Crystal  Symmetry  Theory  Minimum optical vibrational frequency [cm-1]  Highest zone-centre phonon wavenumber with the longitudinal-optical (LO) correction [cm-1]  Frequency of Tl vibrating in phase with its periodic images [cm-1]
Tl2HgSnTe4  #121  r2SCAN+rVV10  24  192  39
Tl2CdSnTe4  #121  r2SCAN+rVV10  25  194  38